DFT results

1. MnRuO4 [No. 65], (010) facet, 6.4 Å film: PBE (remark: doubtful) average distance from each atom to its closest neighbor 1.902 angstrom, film thickness (nucleus to nucleus) 5.982 angstrom, min. internuclear distance 1.865 angstrom
2. WTaGe2Si2, (100) thin film, about 8 Å thick (on the ordered crystal's own axes), with C for the outermost Ge: PBE average distance from each atom to its closest neighbor 2.254 angstrom, distance between the outermost atomic planes 6.508 angstrom, nearest-neighbour distance from a substitution site to the rest of the slab 2.007 angstrom
3. Al2NiRh [No. 123], (110) facet, 6.2 Å film: r2SCAN average distance from each atom to its closest neighbor 2.478 angstrom, film thickness (nucleus to nucleus) 4.295 angstrom, min. internuclear distance 2.396 angstrom
4. Bi-I, (10-11) facet, 14.8 Å film: PBEsol average distance from each atom to its closest neighbor 3.085 angstrom, film thickness (nucleus to nucleus) 13.04 angstrom, min. internuclear distance 3.085 angstrom